DFT results

Calculations on the reaction [C5H8O2]H* + RuO4 → [C5H8O2]ORuO2(OH)* at a full inhibitor layer of pivalic acid (bound by tBuCOOH + OH* → C5H9O2* + H2O; 2.8 per nm²) on amorphous SiO2 with 4.1×10¹⁴ OH/cm² (1.45 nm² cell) with r2SCAN+rVV10 (remark: one patch of a glass that a learned potential made; the slab has a lower form) yield a dTS(H–O), reacting atoms of 1.14 Å, a dTS(C–O), reacting atoms of 2.36 Å and a dTS(C–H), reacting atoms of 1.43 Å.